Calculated properties

- B diffusion along the Mo Σ13(431)[1̄11] symmetric tilt GB (bcc): DFT-PBEsol (remark: the same calculation in r2SCAN missed its lab check) E_seg relative to the most stable bulk Mo site (negative = bound) -2.59 eV